Calculated properties

Compound, Case, Functional, Remark, Result
Si-I, "interstitial Ca atom (Ca_i), energetically preferred configuration in each charge state", HSE06, the spin is unsure; a charge isn't stable at this strain, "Ev-referenced +1/0 charge-state transition energy at -2% biaxial strain in the (001) plane, most favourable orientation 0.921 eV; thermodynamic transition level (+1/0) relative to the valence band maximum, uniaxial stress along [110] giving -1% strain, energetically preferred orientation 1.041 eV; thermodynamic transition level (+1/0) relative to the valence band maximum, uniaxial stress along [110] giving +1% strain, energetically preferred orientation 1.097 eV"
"iPrOH adsorbed on chlorinated monoclinic HfO2(-111), with 2.3 terminal Cl and 6.9 bridging Cl per nm²", "molecular adsorption, coverage 0.76 nm⁻²", RPBE-D3//r2SCAN+rVV10, not checked against measurements, "electronic adsorption energy ΔE_ads, exothermic negative -0.38 eV"
removal of one neutral fluorine atom from gaseous SF3Cl⁻ to leave SF2Cl⁻, -, ωB97M-V//ωB97X-D3(BJ), not checked against measurements, reaction energy for dissociation at 0 K 2.54 eV
m-ZrO2(-111) hydroxylated with 4.5 bridging OH nm⁻², "reaction MoCl5 → MoCl4* + Cl* at a full inhibitor layer of trimethoxy(propyl)silane (bound by Si(nPr)(OMe)3 + H* → SiC5H13O2* + CH4O; 2.3 per nm²), in-plane cell area 1.33 nm²", HSE06-D3(BJ)//r2SCAN+rVV10, "not checked against measurements; a surface atom is drawn up, over an unknown barrier; other bonds change too", "reaction energy with the products still adsorbed, referenced to the separated reactants -0.27 eV"
gaseous TaCl3(NEtMe)⁻, "singlet, anion of: trichloro(ethylmethylamido)tantalum", ωB97M-V//ωB97X-D3(BJ), a ground state's spin is unsure; spin-contaminated, ΔE_elec(triplet − singlet) 0.02 eV
gaseous NbO2F⁺, "doublet, cation of: fluorodioxoniobium", ωB97X-D3(BJ), -, shortest distance from the central niobium atom to a ligand oxygen atom 1.657 angstrom; largest Nb–O separation between centre and ligand 1.837 angstrom; internuclear separation R(Nb–F) 1.822 angstrom; smallest ∠(F–Nb–O) 109 degrees; largest fluorine–niobium–oxygen bond angle 111 degrees; O-Nb-O bond angle 99 degrees
theta-Al2O3, "vacancy–vacancy defect pair (V_Al–V_O), charge +1, spin 1, on the Al site with 4 O at a mean 1.77 Å and the O site with 3 Al at a mean 1.83 Å, about C1 symmetry, nucleus: O with 2 Al at 1.89 to 1.90 Å, with the most spin", HSE06, -, ¹⁷O Fermi contact term -23.3 MHz; uniaxial hyperfine constant b of the oxygen-17 nucleus (A∥ = a + 2b) -66.8 MHz; ¹⁷O CQ -15.6 MHz; asymmetry of the EFG tensor 0.23; atomic spin population (Voronoi partitioning) 0.908 electrons; net s-electron spin within the atom's projector augmented-wave sphere 0.013 electrons
wurtzite AlN with Sc on 27.1% of the cation sites, "(0001) film at 0% biaxial strain, one quasi-random Al35Sc13N48 cell", r2SCAN+rVV10, -, "cell volume per cation 22.60 Å³; axial ratio c/a 1.551; mean u parameter 0.3911; (σxx + σyy)/2 with z along the plane normal, tensile positive 0.0 GPa"
clean TiN (100) facet, "reaction Mo(NtBu)2(NMe2)2 → Mo(NtBu)2(NMe2)* + NMe2* (Mo(NtBu)2(NMe2)2 = bis(tert-butylimido)bis(dimethylamido)molybdenum) at a full inhibitor layer of bis(dimethylamino)dimethylsilane (bound by SiMe2(NMe2)2 → SiC4H12N* + C2H6N*; 1.1 per nm²), in-plane cell area 1.78 nm²", r2SCAN+rVV10, -, Bader charge of the reacting Ti atom at the transition state 1.96 e; Bader charge of the reacting Mo atom at the transition state 2.00 e; Bader charge of the reacting N atom at the transition state -1.15 e
Cu2O(100) with 5.6 bridging OH/nm² (model of native copper oxide), "reaction O-H* + HfCp2Me2 → O-Hf(C5H5)2Me* + CH4 (HfCp2Me2 = bis(cyclopentadienyl)dimethylhafnium), in-plane cell area 1.43 nm²", r2SCAN+rVV10, not checked against measurements, "reaction energy with the products still adsorbed, referenced to the separated reactants -2.70 eV; reaction energy from the separated reactants to the separated products -2.48 eV; desorption energy E_des of the gas-phase product 0.22 eV"
Ir2 cluster adsorbed on clean alpha-MoO3(010), "lowest-energy isomer identified, without surface reaction", HSE06+D3(BJ)//r2SCAN+rVV10, the same calculation in r2SCAN+rVV10 missed its lab check; the program warned about an electronic state, "energy gain per atom on clustering of isolated adatoms (positive if clustering is favourable) 0.09 eV; single-atom removal energy, referenced to an isolated adatom on the surface 0.18 eV; Eb = (E_slab + n E_atom − E_cluster/slab)/n 3.97 eV"
a-Si3N4 with 4.3 NH2/nm² and 4.3 NH/nm², "reaction NH2* + PhCOOH → C7H5O2* + NH3 (PhCOOH = benzoic acid), in-plane cell area 1.16 nm²", r2SCAN+rVV10, this method missed its lab check on barriers; its edge-sharing tetrahedra may be unusually reactive; one patch of a glass that a learned potential made; the slab has a lower form, activation barrier relative to the adsorbed state 0.90 eV; energy of the transition state with respect to the separated reactants -0.27 eV